{"formula": "Cd4Ga6O12S", "sg": "I-43m", "xc": "LDA", "electron effective mass m* [m_e]": 0.24}
{"formula": "β-Y2Si2O7", "sg": "C2/m", "case": "under 3 GPa pressure", "xc": "r2SCAN", "electron effective mass m* [m_e]": 0.55}